TiSiC2 (P3m1) by r²SCAN => bulk modulus 193 GPa
half-Heusler FeNbSb by GGA-PBEsol => bulk modulus 184 GPa
Fe5Sc (P6/mmm) by MACE-MPA-0 (machine-learned potential) => bulk modulus 124 GPa
Hg2Cd3S4Se (R3m) by revPBE+D3(BJ) => bulk modulus 57 GPa
Pt2Fe5Os (Cmmm) by MACE-MPA-0 (machine-learned potential) => bulk modulus 192 GPa
Ti3MoSi2Ge2 (Pmm2) by PET-OMAD-S (machine-learned potential) => bulk modulus 144 GPa
Sn5MgO6 (P4mm) by MACE-MPA-0+D3(BJ) (machine-learned potential) => bulk modulus 51 GPa
PtFe3Li3O8 (R-3m) by PET-OMat-S (machine-learned potential) (remark: not the ground state) => bulk modulus 101 GPa
half-Heusler NiScSb by LDA => bulk modulus 124 GPa
Ga3In5N8 (P-4) by PET-OMAD-S (machine-learned potential) => bulk modulus 147 GPa
AlIn2N3 (P3m1) by PET-OMAD-S (machine-learned potential) => bulk modulus 148 GPa
AlInPSb (P3m1) by GGA-PBEsol => bulk modulus 59 GPa
MgZn2Se3 (P3m1) by GGA-PBEsol => bulk modulus 58 GPa
B2NP (P-6m2) by LDA => bulk modulus 95 GPa
PtS2 (Pa-3) by rVV10 => bulk modulus 125 GPa
Zr2LaKO6 (Pmm2) by MACE-MPA-0+D3(BJ) (machine-learned potential) => bulk modulus 142 GPa